Calculated properties

PbSr<sub>4</sub>Se<sub>5</sub> (I4/m), (100)-oriented surface, 19.6 Å film / BEEF-vdW / calculated band gap: 2.0 eV
PtAgF6 (R-3), neutral Pt vacancy, 32-atom cell / SCAN+rVV10 / density of states within about 0.4 eV of the Fermi level: 0.768 states/eV per atom
In<sub>2</sub>Rh (Fm-3m), (111)-oriented surface, 10.9 Å film / HISS / density of states within about 0.2 eV of the Fermi level: 0.477 states/eV per atom
ordered CdSnP<sub>0.5</sub>Sb<sub>1.5</sub> (C2), Pb-on-Sn substitution (Pb<sub>Sn</sub>), 1 in 8 / DFT-r2SCAN / substitution energy: 0.4 eV
AgTaCl6 (R-3), Ni substituting for Ag, 1 in 4 / N12 / net spin moment of the cell: 1 μB / largest spin moment on one atom: 1.095 μB
In<sub>6</sub>N<sub>5</sub>As (P31m), neutral In monovacancy (V<sub>In</sub>) (site 3 of 3), 36-atom cell / MGGAC / calculated gap between filled and empty levels: 0.000 eV
Al<sub>2</sub>SnO<sub>4</sub> (Ama2), neutral Cu at an interstitial site (Cu<sub>i</sub>), 42-atom cell, from the pure elements / DFT (LDA) (remark: doubtful: it includes the strain energy of another functional's geometry) / formation energy: 2.9 eV
Al<sub>3</sub>Pd<sub>2</sub>RhHf<sub>3</sub> (P-62m), (10-10)-oriented surface, 6.2 Å film / DFT-r2SCAN / mean distance to the nearest neighbour: 2.594 Å / distance between the film's outermost nuclei: 4.557 Å / shortest distance between two atoms: 2.490 Å
Hf<sub>2</sub>N<sub>2</sub>Se (Immm) / SevenNet-l3i5 (machine-learned potential) (remark: without LO-TO splitting) / highest zone-center phonon: 614 cm⁻¹
Au<sub>4</sub>Si (C222<sub>1</sub>), (100)-oriented surface, 11.7 Å film / r2SCAN+SOC (remark: doubtful: it includes the strain energy of another functional's geometry) / surface energy: 1.1 J/m²
Sr2Cu2Zn (Immm) / DFT-r2SCAN / formation energy: -0.1 eV per atom
Zn8S3Se2Te3 (Pm), neutral Te vacancy (site 2 of 3), 32-atom cell / DFT-PBEsol / calculated widest gap near the Fermi level: 0.865 eV / calculated gap between filled and empty levels: 0.865 eV
AgLaCa<sub>2</sub>F<sub>8</sub> (I4/mmm), neutral Ca monovacancy (V<sub>Ca</sub>), 24-atom cell / ωB97X / calculated gap between filled and empty levels: 8.175 eV / net spin moment of the cell: 2 μB / largest spin moment on one atom: 0.726 μB
Ti<sub>8</sub>C<sub>3</sub>N<sub>4</sub> (C2/m), P-on-C substitution (P<sub>C</sub>) (site 2 of 2), 1 in 6 / DFT (LDA) (remark: doubtful: it includes the strain energy of another functional's geometry) / substitution energy: 1.8 eV
copper(I) nitrate (R-3c), Ag-on-Cu substitution (Ag<sub>Cu</sub>), 1 in 8 / MS1 / calculated widest gap near the Fermi level: 0.444 eV / calculated gap between filled and empty levels: 0.444 eV
Mo<sub>2</sub>P<sub>3</sub> (P-6m2), As-on-P substitution (As<sub>P</sub>) (6-fold site), 1 in 21 / DFT (LDA) / density of states within about 0.4 eV of the Fermi level: 0.221 states/eV per atom
Cr<sub>2</sub>Hf<sub>4</sub>CN<sub>5</sub> (P-3m1), neutral native C interstitial (C<sub>i</sub>), 48-atom cell, from the pure elements / r2SCAN-L (remark: doubtful: it includes the strain energy of another functional's geometry) / formation energy: 3.5 eV
Ag9Zn2Ga (P4/mmm), neutral Zn vacancy, 24-atom cell, from the pure elements / DFT-HSE06 (remark: doubtful: it includes the strain energy of another functional's geometry) / formation energy: 0.7 eV
CuPt<sub>3</sub>Mn (Cmcm), (001)-oriented surface, 7.7 Å film / DFT-PBEsol (remark: not the ground state) / work function: 5.1 eV
Cs<sub>5</sub>HF<sub>4</sub> (I4/m) / DFT-PBEsol / shear modulus (Hill average): 10.03 GPa / Young's modulus (Hill average): 26.00 GPa / elastic constant C11: 39.59 GPa / elastic constant C12: 13.89 GPa / elastic constant C13: 10.44 GPa
Ga<sub>3</sub>Al<sub>2</sub>Zn<sub>2</sub>Ba (Cm) / DFT-HSE06 (remark: doubtful: it includes the strain energy of another functional's geometry) / formation energy: -0.2 eV per atom
AlRh<sub>7</sub> (Fm-3m), neutral Rh monovacancy (V<sub>Rh</sub>) (next to 12 Rh), 32-atom cell / DFT-PBEsol / density of states within about 0.4 eV of the Fermi level: 1.016 states/eV per atom
MoTa<sub>2</sub>Zr<sub>2</sub>C<sub>5</sub> (Imm2) / DFT-r2SCAN / density of states within about 0.2 eV of the Fermi level: 0.316 states/eV per atom
neptunium hexaboride (P4/mmm), neutral B monovacancy (V<sub>B</sub>) (site 2 of 2), 28-atom cell / DFT-PBEsol (remark: doubtful) / net spin moment of the cell: 0.469 μB / largest spin moment on one atom: 3.419 μB
PtTa<sub>5</sub> (C2/m), (110)-oriented surface, 12.7 Å film / DFT-HSE06 (remark: doubtful: it includes the strain energy of another functional's geometry) / surface energy: 3.0 J/m²
GaZr<sub>2</sub> (P6<sub>3</sub>/mmc), (10-10)-oriented surface, 8.3 Å film / DFT-r2SCAN / surface energy: 2.0 J/m²
BaLi<sub>2</sub>SiTe<sub>4</sub> (I-42m), Cl-on-Te substitution (Cl<sub>Te</sub>), 1 in 16 / DFT-r2SCAN / lattice constant a: 7.549 Å / lattice constant c: 8.882 Å / mean distance from the doped site to its 3 nearest neighbours: 2.727 Å / change in volume per atom: -0.826 %
Bi<sub>2</sub>SbTe (R-3m), (10-10)-oriented surface, 4.0 Å film / DFT-PBEsol (remark: doubtful) / density of states within about 0.2 eV of the Fermi level: 0.625 states/eV per atom
Pt<sub>3</sub>Nb (I4/mmm), neutral Nb monovacancy (V<sub>Nb</sub>), 36-atom cell, Pt-rich / DFT-r2SCAN / formation energy: 0.6 eV
Ba2Pd2SeS3 (Pm) / DFT-HSE06 (remark: doubtful: it includes the strain energy of another functional's geometry) / energy of mixing from BaPdS2 and BaPdSe2 in the Cmcm structure: 5.663 meV/atom
ordered Mg<sub>0.4</sub>Cd<sub>0.6</sub>S<sub>0.2</sub>Se<sub>0.8</sub> (R3m), (11-20)-oriented surface, 8.4 Å film / DFT-HSE06 / surface energy: 0.4 J/m²
MoNb<sub>2</sub>Hf (P4/mmm), vanadium-on-Nb substitution, 1 in 16 / HSE12s / density of states within about 0.4 eV of the Fermi level: 0.978 states/eV per atom